Computed values

Within DFT-r2SCAN, Sn2MoWO8 (Imm2) (1 + 1 superlattice) is found to have a W–neighbour distance averaged over the 6 closest atoms of 2.000 Å.